Simulation summary

When CdZn2W3Ge6 (Fmmm) is calculated with AM05, the N(E) within ~0.4 eV of EF is 0.618 states/eV per atom.

We ran r²SCAN on Al3BP3Sb (Pmm2) (on the lattice of Al3BP3As) and found that its N(E) within ~0.4 eV of EF is 0.070 states/eV per atom.